Computed values

crystal  space group  system  functional  remark  result
a single S adatom on bare GaN(10-10)  -  -  transition-state theory on PBEsol with r²SCAN+rVV10's prefactor  the same calculation in r2SCAN+rVV10 missed its lab check on barriers; assumes that the spin changes freely along the path  rate per path of hopping in the easiest direction (25 °C) 2e-16 s⁻¹; rate per path of hopping in the easiest direction (100 °C) 1.3e-10 s⁻¹; rate per path of hopping in the easiest direction (250 °C) 0.00056 s⁻¹; rate per path of hopping in the easiest direction (400 °C) 2.7 s⁻¹
reaction Al(CH3)3* → Al(CH3)2* + CH3* on Rh(211) precovered with 1.7 hfac per nm²  -  1.78 nm² cell, hfac: hexafluoroacetylacetonate  harmonic transition-state theory on optB88-vdW//rev-vdW-DF2  the same calculation in rev-vdW-DF2 missed its lab check on clean surfaces' barriers; the layer has a lower arrangement that the search missed; the layer rearranges into a higher form than its reference, and a lower one may exist; the search may have missed a lower arrangement of the layer; may be too fast, as any rise to the separated fragments isn't counted  log10 of the reaction probability per collision from the gas (300 °C, if the layer doesn't block it) 0.0
O$_2$ on Al-terminated NiAl(100)  -  -  rev-vdW-DF2  some starts fell apart, so it may be short-lived  zero-point energy change on adsorption 0.04 eV; net Bader charge on the adsorbate -1.61 e; work function change on adsorption (one adsorbate per 1.0 nm²) 0.58 eV; highest harmonic wavenumber of the adsorbate 806 cm-1
HfO$_2$/Ge(001) stack  -  O atom (bonded to 1 Ge at 1.75 Å and 1 Hf at 2.10 Å with an angle of 155°; 3.2 Å from the defect's centre; 0.6 Å into the amorphous HfO2 from the interface) at a Ge dangling bond (backed by three Ge) with added F (charge 0; 0.1 Å into the amorphous HfO2 from the interface) in a stack  r²SCAN ΔSCF on HSE06 geometries  atoms' shifts narrowly missed their lab check; one small model of the interface; includes a wider rearrangement of the stack; atoms move off their sites  core-level O 1s binding-energy shift (relative to the mean line inside the amorphous HfO2 without the defect) -0.47 eV
Mo(110) (clean surface)  -  Pt atom (bonded to 4 C, and to 4 Mo of the surface) of intact adsorbed Pt(MeCp)Me3, coverage 0.89 per nm²  PBEsol ΔSCF on r²SCAN+rVV10 geometries  not checked against measurements; partly dissociated, with a bond stretched by over 18%; less sure for a transition metal in a compound  core-level Pt 4f7/2 binding-energy shift (relative to Pt bonded to 8 C in gaseous Pt(MeCp)Me3, after adding the adsorbate-free surface's work function) -1.34 eV
Ge(110):H with one H per top Ge  -  etch step (*Ge)(*GeH)2GeH + F(g) → (*Ge)(*GeH)2Ge• + HF(g) (F• taking H), 1.36 nm² cell  r²SCAN+rVV10  this method missed its lab check on barriers; a lower path may exist; no saddle was found; semilocal DFT tends to lower or remove radicals' barriers  activation barrier (from the start of the path) 0.00 eV; overall barrier (largest rise from any state to a later one, desorption included) 0.21 eV
wurtzite GaN (0001) slab model (space group P63mc, 7 cation layers, no substrate)  -  2×2 cell, with 3 × (OH⁻ added on the positive face and H⁺ added on the negative face), doped with 1 Y for Ga per 35 Å² cell, dopants in the outermost cation layer at the polarization's positive face  r²SCAN+rVV10  not checked against measurements  mean change on doping in the bond vectors of cation layer 7 (counted from the polarization's positive face) 0.00 Å
amorphous InGaZnO4 with 6.9 OH per nm²  -  band of the Ga-O stretch of OH bonded to Ga (the lower in wavenumber of 2 such; one mode per cell) at the reacting site before the step O-H* + Si(OEt)4 → O-Si(OEt)3* + EtOH, 1.2 nm² cell  r²SCAN+rVV10  not checked against measurements; one small patch, and a learned potential made the glass  infrared intensity (per cell, field normal to the surface) 22 km/mol
Al(111) (clean)  -  band of the antisymmetric C-H stretch of CH3 bonded to Si (the lower in wavenumber of 2 such; 4 modes per cell) at the reacting site after the step SiMe3(NMe2) → SiMe3* + NMe2*, 1.1 nm² cell  DFT-PBEsol  not checked against measurements; the product may have lower forms  infrared intensity (per cell, field normal to the surface) 11 km/mol
amorphous In-Zn-O with In:Zn = 5:1  -  In atom (bonded to 5 O; 2.86 Å from the defect) at an O vacancy (charge +2; the missing O was bonded to 2 In and 1 Zn; nearest metals Zn at 2.3 Å, In at 2.5 Å, In at 2.9 Å, Zn at 3.2 Å and In at 3.2 Å)  DFT-r2SCAN  such values missed their lab check, which had only other elements; a learned potential made the glass  quadrupole coupling C_Q of ¹¹⁵In 344 MHz; field-gradient asymmetry η 0.53
Ir(Me-amd)(CO)2/(CH3)2NNH2 process for thermal Ir ALD on Ir(111)  -  doses: 10 Pa for 2 s then 100 Pa for 10 s, with 5 s purges, Me-amd: N,N'-dimethylacetamidinate  a mean-field microkinetic model on RPBE//rev-vdW-DF2 (worse than guessing on published processes)  this model missed its lab check; the model has no sink for the precursor's carbon, so any that stays limits growth; no growth of Ir, with solid C favoured; that may be false, as this functional puts deposition too far uphill  net Ir growth per cycle (100 °C) 0.0056 atoms/nm²
cubic InAl$_3$P$_4$  P$\bar{4}$3m  La$_{\mathrm{In}}$ center, an ordered alloy  DFT-r2SCAN  -  unpaired electrons (charge +1) 1; unpaired electrons (charge 0) 0.0
gaseous Cu(acac)(NMe3)  -  name: (acetylacetonato)(trimethylamine)copper  ωB97M-V without VV10//ωB97X-D3(BJ)  -  dipole moment 3.47 D
(2×1)-reconstructed diamond(100) surface, each dimer carbon bonded to a single H  -  etch step (*C)2(*CH)CH + HCl(g) → (*C)2(*CH)CCl + H2(g) (HCl replacing H), 1.01 nm² cell  r²SCAN+rVV10  its k-points omit Γ, so the gap may be too wide  highest occupied level of the slab (before the step, relative to vacuum) -4.66 eV; lowest unoccupied level of the slab (before the step, relative to vacuum) -0.30 eV; highest occupied level of the slab (after the step, with any gaseous product gone, relative to vacuum) -5.06 eV
monoclinic HfO2  P21/c  Y on Hf's site next to interstitial H, in its lowest form at each charge  DFT-HSE06  not checked against measurements  relaxation volume (charge 0) 7.0 Å³; slope of the formation energy with tensile biaxial strain in the (001) plane (charge 0) -166 meV/%; slope of the formation energy with tensile strain under uniaxial stress along [100] (charge 0) -51 meV/%
Si dangling bond backed by two Si and one Ge near the interface of the HfO$_2$/SiO$_2$ stack on Si$_{0.75}$Ge$_{0.25}$(001) strained to Si  -  0.4 Å into the Si0.75Ge0.25 from interface 1, the upper (001) face of Si0.75Ge0.25 against SiO2, total charge 0, reaction: Si• + HCl → Si-Cl + H  HISS  one path at one site in one model; the released atom ends up bonded, not free; an end point may not be fully relaxed; not checked against measurements  forward barrier 1.43 eV
aqueous cleavage of the Si-O bond of Si(CH3)2-O in the ring Si(CH3)2O(SiH2O)3 (a cluster model of a low-k organosilicate) by F⁻  -  3 further explicit waters, etchant at 1 mol/L, associative path  ωB97M-V/C-PCM//B3LYP-D4  this method missed its lab check; the change with temperature is unreliable  log10 of the Eyring rate per bond in s⁻¹ (80 °C, 1 mol/L of etchant) -0.3
zircon-type HfSiO$_4$  -  B$_{\mathrm{Si}}$-Ti$_{\mathrm{Hf}}$, charge 0, spin 1/2, about Cs symmetry, nucleus: Si with 4 O at 1.62 to 1.64 Å, 3.14 Å from the atom with the most spin  PBEsol on HSE06 geometries  a lower, rearranged state exists  net spin on the atom (in its Voronoi cell) -0.001 electrons
reaction Al(Me-amd)* → Al* + Me-amd* on Al/Cu-terminated θ-CuAl2(101)  -  Me-amd: N,N'-dimethylacetamidinate  optB88-vdW//rev-vdW-DF2  this method puts whole depositions too far uphill  reaction energy (each species adsorbed separately) 0.16 eV
a shorted capacitor of wurtzite AlN (0001) between Ru(0001) electrodes  -  8 cation planes thick, hcp Ru strained to fit the film, abrupt single-domain model, with 1/3 H added for each outermost cation at its top interface, polarized toward the top interface  PBEsol on r²SCAN+rVV10 geometries  not checked against measurements  out-of-plane electric field in the film (negative if it opposes the polarization) 0.8 MV/cm
β-Ga2O3  C2/m  Hf on Ga's site next to a vacancy of Ga, charge 0, spin 1, on the Ga site with 4 O at a mean 1.84 Å and the Ga site with 4 O at a mean 1.84 Å, about C2h symmetry, nucleus: Ga with 6 O at 1.92 to 2.08 Å, 1.98 Å from the atom with the most spin, mean of 4 alike  DFT-HSE06  -  quadrupole coupling eQVzz/h of ⁶⁹Ga 12.6 MHz; field-gradient asymmetry η 0.19; net spin on the atom (in its Voronoi cell) -0.007 electrons; net s spin on the atom (in its PAW sphere) -0.005 electrons; net p spin on the atom (in its PAW sphere) -0.007 electrons; net d spin on the atom (in its PAW sphere) 0.001 electrons
hexagonal Ru  P6$_3$/mmc  pair of substitutional Al and S atoms on the Ru sublattice, 96-site supercell, 3.02 Å apart, on lattice sites 2.65 Å apart, sharing 2 host neighbours  DFT-r2SCAN  this method missed its lab check on indium's pairs in Cu and Ag; the interaction reaches far, so further shells and periodic images may matter  binding energy (positive if they attract) 0.297 eV
cubic TiN  Fm$\bar{3}$m  [11$\bar{2}$]-oriented open step on the titanium-terminated (111) face, unreconstructed, one layer high, from the vicinal (153) surface with terraces 4.5 Å wide, lowest-energy edge termination in PBEsol at midway chemical potentials, whose least coordinated atom is Ti with 3 neighbours, with 1 more N atom per period than the crystal and its terraces would have, for the N atom with 4 neighbours within 2.53 Å  DFT-PBEsol  -  outward displacement from the bulk site (normal to the vicinal surface) -0.02 Å; mean change in its bond lengths from the bulk -3.5 %
reaction NiCl* → Ni* + Cl* on Ni/Si-terminated NiSi(010) (axes b < a < c)  -  -  rev-vdW-DF2  this method puts whole depositions too far uphill  reaction energy (each species adsorbed separately) -0.16 eV
(Bi, H) co-doped rutile TiO$_2$ (1 Ti-site Bi and 1 interstitial H in 16 f.u.)  -  lowest arrangement found, stress-free, space group P1, the ideal rutile cell's axes a ≤ b  DFT (LDA)  not checked against measurements; the rutile cell can't hold a distortion that may lower it  lattice constant a 4.546 Å; lattice constant b 4.648 Å; lattice constant c 2.966 Å; volume per formula unit 31.33 Å³; largest deviation of a cell angle from 90° 0.8 degrees
tetragonal Al$_3$Ti  I4/mmm  free-standing [001] nanowire (d = 0.43 nm), D022 structure, 8 atoms per repeat, as Al6Ti2, 300 K, current along the wire  PBEsol on rescaled r²SCAN geometries  not checked against measurements; partly reconstructed from the ideal cut  ballistic conductance (Fermi level shifted by -0.2 eV) 2.65 G₀; ballistic conductance (Fermi level shifted by -0.1 eV) 2.36 G₀; ballistic conductance (Fermi level shifted by +0.1 eV) 2.15 G₀; ballistic conductance (Fermi level shifted by +0.2 eV) 2.18 G₀
β-phase ZrF$_4$($\bar{1}$11)  -  ligand transfer F* + SiCl3(CH3) → Cl* + SiFCl2(CH3), which hands Cl to a top Zr atom (originally bonded to 6 F), 1.80 nm² cell  transition-state theory on r²SCAN+rVV10  this method missed its lab check on barriers  log10 of the rate of crossing the barrier in s⁻¹ (from the gas at 1 Torr, per free site, 150 °C) -4.9; log10 of the rate of crossing the barrier in s⁻¹ (from the gas at 1 Torr, per free site, 250 °C) -3.9; log10 of the rate of crossing the barrier in s⁻¹ (from the gas at 1 Torr, per free site, 350 °C) -3.2; log10 of the rate constant of crossing the barrier in s⁻¹ (from the adsorbed state, 150 °C) 0.1; log10 of the rate constant of crossing the barrier in s⁻¹ (from the adsorbed state, 250 °C) 2.3; log10 of the rate constant of crossing the barrier in s⁻¹ (from the adsorbed state, 350 °C) 3.8
alpha-Al$_2$O$_3$  R$\bar{3}$c  Fe$_{\mathrm{i}}$ center, in its lowest form at each charge  DFT-r2SCAN  the spin is unsure; not checked against measurements  relaxation volume (charge +2, Fermi level at the valence band top) 10.5 Å³; relaxation volume (charge +2, Fermi level at the conduction band bottom) 26.4 Å³; slope of the formation energy with tensile biaxial strain in the (001) plane (charge +2, Fermi level at the valence band top) 23 meV/%; slope of the formation energy with tensile strain under uniaxial stress along [100] (charge +2, Fermi level at the valence band top) 8 meV/%
V_Si + 3 H near the Si$_3$N$_4$/Si(001) interface  -  3.8 Å into the Si from interface 1  DFT-HSE06  one site in one model; not checked against measurements  binding energy (positive if bound) relative to 3 free H atoms (charge +1 before and after) 9.05 eV
Si$_{32}$C$_{16}$O$_{48}$H$_{32}$ model of organosilicate glass (SiCOH) in which one bridge in four is CH$_2$  -  reaction Si-O + H2S → Si-SH + H-O of one molecule with one Si-O bond, at one 1.63 Å bond picked for a low transition state, with the attacked Si bonded to 3 O and 1 C, and the leaving O to 2 Si at an angle of 138° to the bond  PBE0-D3(BJ) on r²SCAN+rVV10 geometries  barely checked against measurements; the glass is a bond-switching model; probably about 0.2 eV too low, to judge by coupled cluster on molecules  transition-state energy (relative to the free gas and the empty glass) 1.38 eV; activation barrier (from the molecule's lowest state beside the bond) 1.89 eV
Pca2_1 Hf$_{0.5}$Zr$_{0.5}$O$_2$ (111) slab in vacuum (10 cation layers)  -  polar axis c, Hf and Zr in alternate planes, bare  one-shot HSE06 on r²SCAN+rVV10 orbitals and geometries  this method missed its lab check; the k-mesh can miss a band edge  ionisation energy (from the bulk band edge, polarization's positive face) 6.07 eV; ionisation energy (from the bulk band edge, polarization's negative face) 10.04 eV
2H-AlN  -  Mo$_{\mathrm{Al}}$ center, charge +2, spin 1/2, about Cs symmetry, nucleus: N with 1 Mo at 1.91 Å and 3 Al at 1.94 to 1.97 Å, 1.91 Å from the atom with the most spin, mean of 2 alike  r²SCAN on HSE06 geometries  in a test radical the isotropic part was over 25% off the all-electron value  isotropic ¹⁴N hyperfine coupling a 0.68 MHz; axial ¹⁴N hyperfine coupling b (A∥ = a + 2b) 2.87 MHz